Computed values

Formula, Space group, System, Method, Remark, Result
gas-phase oxidative addition Ru(CH3)Cp(CO) + HBr → RuH(CH3)CpBr(CO), -, -, ωB97X-D3(BJ), -, Hirshfeld stockholder charge of the first reactant's ruthenium atom 0.32 e; Br–H interatomic distance for the bond undergoing reaction in the second reactant 1.42 Å; Mayer's bond order for the reacting bromine-hydrogen bond in the second-listed reactant 0.99; bromine partial charge in reactant 2 (Hirshfeld scheme) -0.10 e
"amorphous multicomponent oxide with In, Ga and Zn cations in a mole ratio of 2:1:2", -, "O atom (bonded to 1 Ga and 3 Zn; 3.01 Å from the defect) at interstitial H (charge +1; as a hydroxyl; nearest metals Zn at 2.3 Å, Ga at 2.5 Å, Zn at 2.5 Å, In at 2.7 Å and Ga at 2.9 Å)", LAK on r²SCAN geometries, such values missed their lab check; a learned potential made the glass, NQCC C_Q for ¹⁷O 3.01 MHz
amorphous oxide of In and Ga in the atomic ratio 2:1, -, "In atom (bonded to 5 O; to 6 O without the defect; 2.24 Å from the defect) at an O vacancy (charge 0; the missing O was bonded to 3 In; nearest metals In at 1.7 Å, In at 2.0 Å, In at 2.2 Å, In at 3.2 Å and In at 3.3 Å)", HSE06 on r²SCAN geometries, "such values missed their lab check, which had only other elements; a learned potential made the glass; the sign means little, as η is near 1", C_Q (e²qQ/h) of ¹¹⁵In -238 MHz
a single H adatom on monolayer 1T-PtS2, -, -, PBEsol, not checked against measurements, "E_ads (vs. isolated atom, negative = bound) -1.502 eV"
bixbyite In2O3, Ia-3, "Mo–O complex (Mo_{In}–O_{i}), charge 0, spin 1/2, on the In site with 6 O at a mean 2.19 Å, about C1 symmetry, nucleus: O with 1 Mo at 1.80 Å and 2 In at 2.21 to 2.30 Å, part of the defect, 1.8 Å from the atom with the most spin", PBEsol on HSE06 geometries, -, "¹⁷O hyperfine coupling (Axx + Ayy + Azz)/3 0.60 MHz; axial component of the ¹⁷O hyperfine tensor, (A∥ − A_iso)/2 2.67 MHz; oxygen-17 quadrupole coupling constant (QCC) 3.28 MHz; spin-up minus spin-down electron count in the atom's Voronoi cell -0.010 electrons"
rock salt GaN with Mg on 18.8% of the cation sites and compensating vacancies on 6.25% of the N sites, -, "stress-free, one quasi-random Ga39Mg9N45 cell", r2SCAN, the same calculation in r2SCAN+rVV10 missed its lab check, energy above the wurtzite phase 488.6 meV per formula unit
"thermal ALD of TiSi2 on Si-terminated C49-TiSi2(021) (axes a < c < b) from Ti(CH3)2Cp2, then SiH3Cl", -, "doses: 10 Pa for 2 s then 100 Pa for 10 s, with 5 s purges", a mean-field microkinetic model on r²SCAN+rVV10//rev-vdW-DF2 (worse than guessing on published processes), "this model missed its lab check; the model has no sink for the precursor's carbon, so any that stays limits growth; saturation is unsure, as dense layers rebuild the surface; no growth of TiSi2, with solid SiC favoured; that may be false, as this functional puts deposition too far uphill", "net GPC (Si, 100 °C) 0.00 atoms/nm²; net GPC (Ti, 100 °C) 0.00 atoms/nm²; net GPC (Si, 200 °C) 0.00 atoms/nm²; net GPC (Ti, 200 °C) 0.00 atoms/nm²; net GPC (Si, 300 °C) 0.00 atoms/nm²; net GPC (Ti, 300 °C) 0.00 atoms/nm²"
niobium silicide NbSi2, P6_222, Mn_{i} diffusion, PBEsol on r²SCAN geometries, not checked against measurements, migration energy along [001] 1.92 eV; migration barrier in all three dimensions 2.36 eV; dissolution energy of Mn at the rate-limiting saddle point (reference: bulk manganese) 3.80 eV
zinc-blende ZnSe, F-43m, "Li on Zn's site next to a vacancy of Zn, charge -1", r2SCAN, -, average Bader charge of 2 Zn atoms 4.4 Å from the defect center 0.79 e; average Bader charge of 2 Zn atoms 5.1 Å from the defect center 0.79 e; average Bader charge of 2 Zn atoms 5.2 Å from the defect center 0.78 e; Bader effective charge of an individual Zn atom at a distance of 6.3 Å from the defect center 0.77 e
galena (PbS), -, "Cl substitutional on S (Cl_{S}), with the pure elements as reservoirs", HSE06, not checked against measurements, "formation energy with the Fermi level at midgap -0.72 eV; energetically most favorable charge state, Fermi level halfway between VBM and CBM 1 e; charge-state +1 formation energy (EF at the VB maximum) -1.12 eV"
monoclinic ZrO2, P2_1/c, "F–Si complex (F_{O}–Si_{Zr}), charge 0, spin 1/2, on the O site with 4 Zr at a mean 2.21 Å, about C1 symmetry, nucleus: O with 1 Si at 1.66 Å and 2 Zr at 2.13 to 2.22 Å, 1.66 Å from the atom with the most spin", HSE06, this charge is never the stable one, PAW-sphere p spin population of the atom 0.036 electrons
glassy ZrSiO4, -, "reaction Si-O + H2 → Si-H + H-O of one molecule with one Si-O bond, at one 1.64 Å bond picked as typical, with the attacked Si bonded to 4 O, and the leaving O to 2 Si at an angle of 120° to the bond", r²SCAN+rVV10, a learned potential made the glass, calculated band gap at Γ of the host cell before the molecule is added 4.34 eV; calculated zone-center band gap of the supercell with the intact molecule next to the reaction site 4.32 eV; calculated supercell band gap at Γ in the product state 4.35 eV